| Compound | Symmetry | Functional | Result |
|---|---|---|---|
| Zr2Mo | Cmcm | r²SCAN | Drude plasma frequency 4.71 eV; v_F,rms 4.14 ×10⁵ m/s; interconnect figure of merit ρλ 9.73 ×10⁻¹⁶ Ω m²; ħω_p,min 3.65 eV; maximum plasma frequency 5.36 eV; product of bulk resistivity and mean free path (ρ_0λ) along the optimal axis 7.31 ×10⁻¹⁶ Ω m² |
| Mg2GaO2(BO3) | Pbam | r²SCAN shifted to the HSE06 gap | n(0) 1.73; electronic part of the relative permittivity (ε_el) 2.98; n at 589 nm 1.74; optical anisotropy Δn in the long-wavelength limit 0.013; optical birefringence at 589 nm 0.013; Abbe number V_d 65 |
| NiRhCu6 | Amm2 | r²SCAN | mean imaginary part of the interband dielectric function from 800 to 2500 nm 53 |
| Sc2Zn5Sn | Cmcm | r²SCAN | imaginary part of the interband dielectric function at 3 eV 15; imaginary part of the interband dielectric function at 5 eV 9.8 |
| BaPdInGa | R3m | r²SCAN | indium 5p occupation number per atom 2.3; normalized first moment of the occupied In 5p projected density of states about E_F -2.37 eV; gallium 4s occupation number per atom 1.3; normalized first moment of the occupied Ga 4s projected density of states about E_F -6.28 eV; gallium 4p occupation number per atom 2.4; normalized first moment of the occupied Ga 4p projected density of states about E_F -2.55 eV |
| RbNaZn2Br6 | C2/c | r²SCAN+rVV10 | electron effective mass m* 0.42 m_e |
| ZrIr4Zn2Ge | P4/mmm | r²SCAN | stiffness matrix element C11 339 GPa; stiffness matrix element C12 164 GPa; stiffness matrix element C13 200 GPa; stiffness matrix element C33 290 GPa; stiffness matrix element C44 91.9 GPa; stiffness matrix element C66 137 GPa |
| Ca3RhSn3 | C2/m | r²SCAN | calcium 3d density of states at the Fermi energy per eV per calcium atom 0.30; rhodium 4d density of states at the Fermi energy per eV per rhodium atom 0.65; tin 5s density of states at the Fermi energy per eV per tin atom 0.025; tin 5p density of states at the Fermi energy per eV per tin atom 0.42 |
| La2SnO5 | Pbam | r²SCAN | stiffness matrix element C44 80.9 GPa; stiffness matrix element C55 74.6 GPa; stiffness matrix element C66 50.5 GPa |
| BaAu2(SO4)4 | C2/m | r²SCAN | shear modulus μ 13.6 GPa; Young's modulus 32.7 GPa; Poisson ratio (ν) 0.20; crystal density 4.01 g/cm3; bulk modulus of elasticity 10.6 GPa; universal anisotropy index A^U 4.6 |
| CaGa2SiO6 | C2/c | r²SCAN | splitting of the top two valence bands 0.28 eV |
| Zr2TaAl | Pmmm | r²SCAN | Drude plasma frequency 4.50 eV; v_F,rms 4.53 ×10⁵ m/s; interconnect figure of merit ρλ 11.5 ×10⁻¹⁶ Ω m²; ħω_p,min 2.94 eV; maximum plasma frequency 6.08 eV; product of bulk resistivity and mean free path (ρ_0λ) along the optimal axis 6.49 ×10⁻¹⁶ Ω m² |